monoclinic gallia, Ti incorporated on the Ga sublattice, q = +1 defect at the Ga(oct) position | HSE | interatomic distance r between Ti and its 5th–6th closest O atoms 2.10 Å | k_stretch(Ti–O) for the 5th–6th nearest O 0.7 eV/Å²
indium gallium zinc oxide (R3m, #160), Ti incorporated on the Ga sublattice, ordered cell, defect charge +1 | r²SCAN | distance between Ti and its 3 nearest O neighbours 1.87 Å | Ti–O bond-stretching force constant (3 nearest O neighbours) 12.4 eV/Å² | interatomic distance r(Ti–O) to the 4th closest O atom 1.96 Å | Ti–O stretching force constant for the 4th nearest O atom 5.2 eV/Å² | interatomic distance r(Ti–O) to the 5th closest O atom 1.98 Å | Ti–O stretching force constant for the 5th nearest O atom 4.9 eV/Å²